DFT results

Compound; Space group; Case; Method; Remark; Result
gaseous Mo(iPrCp)H2; -; name: dihydrido(isopropylcyclopentadienyl)molybdenum; B2GP-PLYP-D3(BJ)//ωB97X-D3(BJ); -; doublet–quartet electronic energy gap (E_D − E_Q) 0.12 eV
oxygen-deficient Mg-doped rutile TiO2 (1 Ti-site Mg and 1 O vacancy in 8 f.u.); -; lowest-energy config. found, (110) film, -2% biaxial strain, SG Cm, ideal rutile axes a ≤ b, single-domain, 0 K, const. strain; DFT (PBEsol); "the same calculation in r2SCAN+rVV10 missed its lab check; for one orientation of the dopants; the cell is polar, so this may be a frozen ferroelectric's response; r2SCAN+rVV10 missed a lab check of how strain shifts anatase's soft mode; undoped rutile TiO2 comes out much too soft"; "out-of-plane ΔP at 1 MV/cm (softer polarity) 6.63 μC cm⁻²; stored energy density at an out-of-plane field of 1 MV/cm in the softer direction 3.32 J/cm³"
V on Zn(0001) in pseudomorphic registry; -; 2-monolayer film; r2SCAN+rVV10; -; "surface work function 5.28 eV; shortest distance between the first layer and substrate Zn atoms 2.70 angstrom; first-layer Bader charge per atom 0.23 e; abs(m_s) per atom in the topmost layer, Hirshfeld partitioning 0.00 μB; d-band center of the top layer relative to the Fermi level 0.74 eV"
extra In atom in fluorosilicate glass (SiOF) with 7% F; -; charge state 0, ground-state site in each structural model, averaged over models; DFT (r2SCAN); the glass is a bond-switching model; "Bader charge of In 0.19 e; net spin moment 1 μB"
MoCl(CO) + CO dissociation channel of the isolated MoCl(CO)2 molecule; -; -; B2GP-PLYP-D3(BJ)//ωB97X-D3(BJ); "not checked against measurements; a ground state's spin is unsure"; energy required to break the bond at T = 0 K 1.44 eV
amorphous In-Ga-Zn-O (In:Ga:Zn = 1:1:4); -; Zn atom (bonded to 5 O at 1.96 to 2.12 Å), quenched sample no. 1, free of defects; HSE06 on r2SCAN geometries; "such values missed their lab check; a learned potential made the glass"; ⁶⁷Zn quadrupole coupling C_Q (eQV_zz/h) -21.0 MHz
clean Ni(100) surface after uptake of 8.3 N atoms/nm²; -; 0.96 nm² surface cell; r2SCAN+rVV10; "its electronic state is in doubt; this method missed its lab check on level shifts"; "surface work function 5.32 eV; ΔWF vs. unmodified surface 0.27 eV"
clean (111) surface of copper; -; "reaction [C4H9S]* + MoO2Cl2 → Cl* + [C4H9S]MoO2Cl at a full inhibitor layer of butanethiol (bound by BuSH → C4H9S* + ½ H2; 6.1 per nm²), less one molecule per cell,, at a gas pressure of 10 Pa, in a 1.48 nm² simulation cell"; transition-state theory on optB88-vdW//r2SCAN+rVV10; "not checked against measurements; from a constrained structure, not a true saddle; the top may be a constrained point on the way into the layer; with estimated vibrations"; "log10 of the net rate per site in s⁻¹ at 250 °C, ignoring competing reactions 0.4; log10 of the net rate per site in s⁻¹ at 400 °C, ignoring competing reactions 1.5; log10 of the net rate per site in s⁻¹ at 550 °C, ignoring competing reactions 2.1"
reaction of the OH⁻ anion with Si(CH2SiH3)(OH)2–NHSiH3 (model compound for SiCN) that cleaves the Si–N linkage in water; -; with 3 extra explicit water molecules and 1 M etchant, via an associative route; ωB97M-V/SMD//B3LYP-D4; this method missed its lab check; "relative electronic energy of the pre-reactive complex (separated reactants set to zero) -80.4 kJ/mol; TS1 electronic energy relative to the free reactants (Si-O bond forms) -25.4 kJ/mol; ΔE_elec of the intermediate (adduct) vs. separated reactants -59.6 kJ/mol; electronic energy of TS2 (Si-N bond cleavage and H transfer) relative to the separated reactants -17.6 kJ/mol; electronic energy of the exit-channel complex relative to the separated-reactant asymptote -103.6 kJ/mol"
bixbyite indium oxide; -; titanium dopant on an indium site paired with a missing indium atom, charge -1, spin 1/2, on the In site with 6 O at a mean 2.18 Å and the In site with 6 O at a mean 2.19 Å, about C1 symmetry, nucleus: O with 3 In at 2.20 to 2.27 Å, with the most spin; hybrid DFT (HSE06); this charge is never the stable one; "isotropic ¹⁷O hyperfine constant A_iso -49.1 MHz; electron–nuclear dipolar coupling constant T for ¹⁷O (A∥ = A_iso + 2T) -126 MHz; ¹⁷O quadrupolar coupling constant C_Q -14.1 MHz; EFG asymmetry parameter η 0.11; ∫(ρ↑ − ρ↓) dV over the atom's Voronoi cell 0.864 electrons; spin-up minus spin-down s occupation in the atom's PAW sphere 0.013 electrons"
isolated Cr⁰–Fe⁰ atom pair; -; lowest state found, positive when the dipole vector (− to +) points toward Fe; scalar-relativistic r2SCAN; -; "electric dipole moment at an internuclear distance of 0.5 Å -0.61 D; electric dipole moment at an internuclear distance of 0.6 Å -1.17 D; electric dipole moment at an internuclear distance of 0.7 Å -1.42 D; electric dipole moment at an internuclear distance of 0.8 Å -1.47 D; electric dipole moment at an internuclear distance of 0.9 Å -1.36 D; electric dipole moment at an internuclear distance of 1 Å -1.30 D"
gaseous Sb(SiMe3)2; -; name: bis(trimethylsilyl)antimony; binary-encounter-Bethe (BEB) theory on Hartree-Fock orbitals with an ωB97M-V threshold; not checked against measurements; "total EI cross section (8 eV) 0.265 Å²; total EI cross section (10 eV) 1.53 Å²; total EI cross section (12 eV) 3.05 Å²; total EI cross section (15 eV) 6.05 Å²; total EI cross section (20 eV) 13.0 Å²; total EI cross section (30 eV) 22.1 Å²"
InGaZnO4 in the amorphous phase; -; "O atom (bonded to 3 In and 1 Zn; 2.94 Å from the defect) at interstitial H (charge +1; as a hydroxyl; nearest metals Ga at 2.3 Å, Zn at 2.5 Å, Zn at 2.5 Å, In at 2.6 Å and Zn at 2.7 Å)"; HSE06 on r2SCAN geometries; "such values missed their lab check; a learned potential made the glass"; ¹⁷O C_Q 3.57 MHz
SiH3SiH2 adsorbate on Rh(111) precovered with acetylacetonate (acac) at an areal density of 1.3 nm⁻²; -; 1.57 nm² cell, acac: acetylacetonate; RPBE//rev-vdW-DF2; the same calculation in rev-vdW-DF2 missed its lab check on clean surfaces; energy of formation from SiH4(g) and H2(g) 1.75 eV
amorphous In-Ga-Zn-O (In:Ga:Zn = 2:3:1); -; "O atom (bonded to 1 In and 2 Ga; 2.98 Å from the defect) at an O vacancy holding one H (charge +1; as H on metal; the missing O was bonded to 1 In and 2 Ga; nearest metals Ga at 1.7 Å, In at 2.0 Å, Ga at 2.8 Å, Ga at 2.9 Å and Ga at 3.3 Å)"; HSE06 on r2SCAN geometries; "such values missed their lab check; a learned potential made the glass"; ¹⁷O C_Q -3.09 MHz
Na-Sn compound Na5Sn2; R-3m; at the r2SCAN equilibrium geometry; DFT (r2SCAN); -; "G/A (ballistic) across (0001) 0.170 ×10¹⁵ S/m²; G/A (ballistic) across (10-10) 0.231 ×10¹⁵ S/m²; G/A (ballistic) across (11-20) 0.228 ×10¹⁵ S/m²; G/A (ballistic) across (10-11) 0.231 ×10¹⁵ S/m²"